DFT results

Calculations on the (010) surface of HfTiSi4 (Amm2) (3.6 Å film) with PBEsol yield a N(E) within ~0.2 eV of E_F of 1.145 states/eV per atom.
With PBEsol, we obtain for Cl₆Rb₂Sb(111) surface (Fm3̄m) (11.7 Å thick film) a N(E) within ~0.2 eV of E_F of 0.360 states/eV per atom.
With PBEsol, we obtain for CoNiAl2 (P4/mmm) a N(E) within ~0.2 eV of E_F of 0.587 states/eV per atom.
Calculations on the (010) surface of W3Mo2 (Fmmm) (4.4 Å film) with PBEsol yield a N(E) within ~0.2 eV of E_F of 1.092 states/eV per atom.
With PW91, we obtain for tetragonal tungsten disilicide(001) surface (3.9 Å thick film) a N(E) within ~0.2 eV of E_F of 1.132 states/eV per atom.
With rSCAN, we obtain for face-centered cubic copper(111) surface (8.4 Å thick film) a N(E) within ~0.2 eV of E_F of 0.318 states/eV per atom.
Calculations on a slab cut parallel to the (111) plane of ThTl₃ (thickness t ≈ 11 Å) with rev-vdW-DF2 (remark: doubtful) yield a N(E) within ~0.2 eV of E_F of 0.438 states/eV per atom.
With r2SCAN, we obtain for AsCuSiZr(100) surface (P4/nmm) (5.5 Å thick film) a N(E) within ~0.2 eV of E_F of 0.759 states/eV per atom.
Calculations on the (110) surface of OsCoSb4 (P2/m) (11.3 Å film) with PBE yield a N(E) within ~0.2 eV of E_F of 0.536 states/eV per atom.
Calculations on B2 nickel monoaluminide(110) surface (18.4 Å thick film) with LDA yield a N(E) within ~0.2 eV of E_F of 0.466 states/eV per atom.
Calculations on HfZrSe3Te (Pm) with r2SCAN+rVV10 (remark: doubtful) yield a N(E) within ~0.2 eV of E_F of 0.068 states/eV per atom.
Calculations on STaTe (R3m) with LDA (VWN) yield a N(E) within ~0.2 eV of E_F of 0.728 states/eV per atom and a Fermi velocity averaged over the Fermi surface of 3.917 10⁵ m/s.